Computed values

crystal, system, method, ΔE vs. the undeformed cell [meV atom⁻¹], applied uniaxial stress (σ > 0 for tension) [GPa]
palmierite-type Ba3Nb2O8, +1.5% uniaxial strain along [1-100], DFT (r2SCAN), 0.685, 1.014